{"compound": "C₆H₄CaN₂O₅", "space_group": "P2₁/c, monoclinic", "method": "HSE06 hybrid DFT", "theoretical minimum direct energy gap [eV]": 4.15, "theoretical E_g^SOC [eV]": 4.15}
{"compound": "CsRbSe₅", "space_group": "Cm, monoclinic", "method": "r²SCAN+rVV10", "unsigned quadrupole coupling constant (QCC) of Rb [MHz]": 8.28, "position of the highest-frequency peak in the rubidium NQR spectrum [MHz]": 4.14}
{"compound": "NaRa₃RuO₆", "space_group": "R3̄c, rhombohedral", "method": "r2SCAN meta-GGA", "unsigned on-site spin magnetic moment (Ru, w/ SOC) [μB]": 1.59}
{"compound": "Cs₂Pa₃PuO₁₂", "space_group": "R3̄m, rhombohedral", "method": "r2SCAN meta-GGA", "n(Pu 6d) per atom summed over filled states": 1.6, "occupied Pu 6d band center relative to the valence band maximum [eV]": -3.36, "n(Pu 5f) per atom summed over filled states": 4.7, "occupied Pu 5f band center relative to the valence band maximum [eV]": -1.88, "n(O 2p) per atom summed over filled states": 4.5, "occupied O 2p band center relative to the valence band maximum [eV]": -1.94}
{"compound": "MgGaGe", "space_group": "R3̄m, rhombohedral", "method": "r2SCAN meta-GGA", "average volume of magnesium atoms by Bader partitioning [Å3]": 7.5, "average volume of gallium atoms by Bader partitioning [Å3]": 22.7, "average volume of germanium atoms by Bader partitioning [Å3]": 32.6}
{"compound": "Tl₂NiRh₃F₁₂", "space_group": "R3̄m, rhombohedral", "method": "r²SCAN+U", "electronic density of states N(E_F) with SO coupling [per eV per atom]": 0.23}
{"compound": "NaEuAlH₆", "space_group": "F4̄3m, cubic", "method": "r²SCAN shifted to the HSE06 gap", "direct-transition absorption coefficient α(589 nm) [per μm]": 0.035, "maximum theoretical PV efficiency for a 0.5-micrometer-thick absorber (direct absorption only) [%]": 14.2}
{"compound": "SrSn₂Sb", "space_group": "P4/mmm, tetragonal", "method": "r²SCAN+rVV10", "product of resistivity and electron mean free path along the least favourable axis [×10⁻¹⁶ Ω m²]": 14.3}
{"compound": "Ni2NbAl", "space_group": "P63/mmc", "method": "r2SCAN meta-GGA", "average Ni Bader charge [e]": -1.54, "average Nb Bader charge [e]": 1.24, "average Al Bader charge [e]": 1.84}
{"compound": "ZrNiAu", "space_group": "I4mm, tetragonal", "method": "r2SCAN meta-GGA", "volume-normalised absorption cross-section of a small spherical particle in water over 400–700 nm [μm²/μm³]": 8.1, "volume-normalised absorption cross-section of a small spherical particle in water over 700–1350 nm [μm²/μm³]": 5.2}
{"compound": "GdPt₂AlSi", "space_group": "P4/nmm, tetragonal", "method": "r2SCAN meta-GGA", "product of resistivity and electron mean free path along the least favourable axis [×10⁻¹⁶ Ω m²]": 23.3}
{"compound": "LiTl₃Mn₂Cl₈", "space_group": "P3̄m1, trigonal", "method": "HSE06 hybrid DFT", "theoretical E_gap [eV]": 4.84}
{"compound": "Tl2CdZnF6", "space_group": "P4/mmm", "method": "r2SCAN meta-GGA", "splitting of the top two valence bands [eV]": 0.06}
{"compound": "KUCl₄", "space_group": "C2/c, monoclinic", "method": "r²SCAN+U", "electron DOS mass m_de [m_e]": 2.9, "conduction-band effective DOS at 300 K [cm^-3]": 1.2e+20, "energy difference from the first conduction band to the next with the same spin [eV]": 1.32, "separation between the spin-up and spin-down conduction band minima [eV]": 1.12, "valence-band hole effective mass [m_e]": 0.47, "DOS effective mass m*_DOS (holes) [m_e]": 2.2}
{"compound": "ScMgPd4Ga2", "space_group": "P4/mmm", "method": "r2SCAN meta-GGA", "Mg–Pd nearest-neighbor distance [angstrom]": 2.70, "Pd–Ga nearest-neighbor distance [angstrom]": 2.70, "Sc–Pd nearest-neighbor distance [angstrom]": 2.73}
{"compound": "SrCaZnAl", "space_group": "F4̄3m, cubic", "method": "r2SCAN meta-GGA", "reflectance trough wavelength [nm]": 690, "reflectance at the dip minimum [%]": 49}